Ca6SiGeO2 (Fm-3m)
functional: BEEF-vdW
compression modulus: 56 GPa

Sr2Au (I4/mmm)
functional: SevenNet-l3i5 (machine-learned potential)
compression modulus: 26 GPa

CdHg4SeS2Te2 (Cm)
functional: DFT (PBEsol)
compression modulus: 49 GPa

Sc2AuGa3 (P3m1)
functional: PET-OMat-S (machine-learned potential)
compression modulus: 87 GPa

TaNi (Cmcm)
functional: HSE06 hybrid DFT
compression modulus: 232 GPa

Tl2SeBr6 (I4/m)
functional: DFT (PBEsol)
compression modulus: 19 GPa

ordered VGe0.5Si1.5 (Amm2)
functional: PET-MAD-S 1.6 (machine-learned potential)
compression modulus: 167 GPa

AgIn2AsSe2 (I-4m2)
functional: DFT (PBEsol)
compression modulus: 54 GPa

ScZnAlO4 (R3m)
functional: rigid-ion Morse (force field)
compression modulus: 201 GPa

InAl4NAs4 (Imm2)
functional: DFT (PBEsol)
compression modulus: 80 GPa

Hf4RuCo (I422)
functional: PET-OMat-S (machine-learned potential)
compression modulus: 127 GPa

Nb2Ag (I4/mcm)
functional: DFT (PBEsol)
compression modulus: 174 GPa

Ba2Ga4Te3Se5 (Pm)
functional: DFT (PBEsol)
compression modulus: 28 GPa

Sr2Ag (Pnnm)
functional: MACE-MPA-0 (machine-learned potential)
compression modulus: 15 GPa

WCoCuAl (P4mm)
functional: DFT (PBEsol)
compression modulus: 217 GPa

MoRh3Ga2 (P4/mmm)
functional: HSE06 hybrid DFT
compression modulus: 248 GPa

Hf2WS3Te3 (P3m1)
functional: r2SCAN+rVV10
compression modulus: 34 GPa

TiTa2SiC4 (P3m1)
functional: HSEsol
compression modulus: 216 GPa

ordered ZnS0.6Te0.4 (C2)
functional: MACE-MPA-0 (machine-learned potential)
compression modulus: 55 GPa

MgSnP2O8 (C2/m)
functional: SevenNet-0 (machine-learned potential)
compression modulus: 72 GPa

Au5InGe (P4/mmm)
functional: DFT (PBEsol)
compression modulus: 126 GPa

LiAcPb2Se4 (I4/mmm)
functional: DFT (PBEsol)
compression modulus: 49 GPa

ordered PtI0.5Br1.5 (P1)
functional: PET-OMat-S (machine-learned potential)
compression modulus: 4 GPa

PtSe2Cl6 (P-1)
functional: rVV10
compression modulus: 16 GPa

Sc2InYN4 (R-3m)
functional: PET-OMat-S+D3(BJ) (machine-learned potential)
compression modulus: 181 GPa

Mn2FeGe (F-43m)
functional: DFT (PBEsol)
remark: doubtful
compression modulus: 225 GPa

CsK2F3 (P-3m1)
functional: PET-MAD-S 1.6+D3(BJ) (machine-learned potential)
compression modulus: 33 GPa

IrPt4 (I4/m)
functional: SevenNet-l3i5 (machine-learned potential)
compression modulus: 272 GPa

Mg6In2N (Fm-3m)
functional: DFT (PBEsol)
compression modulus: 53 GPa

Ba2Zn (Amm2)
functional: DFT (PBEsol)
compression modulus: 16 GPa

ordered BaMg1.5Zn0.5 (R-3m)
functional: DFT (PBEsol)
compression modulus: 25 GPa

CsBi2F7 (Cmmm)
functional: SOGGA
compression modulus: 50 GPa